Calculated properties

gaseous GeMe3(StBu)⁻, doublet, anion of: (tert-butanethiolato)trimethylgermane
functional: ωB97X-D3(BJ)
remark: the ion is at best metastable
zero-point energy: 6.288 eV

gaseous TaOF2, name: difluorooxotantalum
functional: ωB97X-D3(BJ)
zero-point energy: 0.175 eV

gaseous SnCl2(SMe2)⁻, doublet, in loosely held pieces, anion of: dichloro(dimethyl sulfide)tin
functional: ωB97X-D3(BJ)
zero-point energy: 2.147 eV

gaseous VI4⁻, triplet, anion of: vanadium tetraiodide
functional: ωB97X-D3(BJ)
zero-point energy: 0.080 eV
lowest harmonic wavenumber: 39 cm-1
highest harmonic wavenumber: 300 cm-1